{"formula": "bare rutile TiO2(110)", "case": "reaction ZnEt2 → ZnEt* + Et* (dissociative adsorption), 1.15 nm² surface cell", "xc": "r2SCAN+rVV10", "remark": "sensitive to the slab's thickness", "Zn-O distance at the transition state (a bond that the reaction forms) [Å]": 2.10, "C-Ti distance at the transition state (a bond that the reaction forms) [Å]": 2.41, "Zn-C distance at the transition state (a bond that the reaction breaks) [Å]": 2.09, "lower bound on the transition state's imaginary frequency [cm-1]": 274}